Calculated properties

compound & symmetry & method & incompressibility [GPa] \\
\hline
YAu$_{8}$Al$_{4}$ & I4/mmm & r2SCAN meta-GGA & 116 \\